Computed values

PbCd$_2$SSe$_2$ (space group P$\bar{3}$m1) (+3.6% equibiaxial strain in (0001), other strain components zero) was studied in DFT-PBE, where its computed band gap equals 0.32 eV.
Within MACE-MPA-0+D3(BJ) (machine-learned potential), Ge$_2$ZrTiO$_8$ (space group P2) (ε$_{biax}$ = +1.5% in the (001) plane) is found to have a strain-induced change in total energy of 4.235 meV per atom and a ⟨σ$_∥$⟩ (tension positive) of 3.804 GPa.